First-principles data

1. CsGeCl3 (space group P21/m, #11): DFT (r2SCAN) mean atomic volume 34.4 Å³/atom
2. Nb3Co3Ge2Si (space group P-62m): revPBE (remark: doubtful: the average over energy may be far from the value at the Fermi level itself, and can even change the other way) density of electronic states g(E) within roughly 0.4 eV on either side of the Fermi level 0.832 states/eV per atom
3. MnP-type VS (100), 8.8 Å thick: DFT (PBE) surface formation energy 0.98 J m⁻²
4. Hf2W2N5 (space group C2/m, #12): DFT (PBEsol) shortest interatomic contact 2.008 Å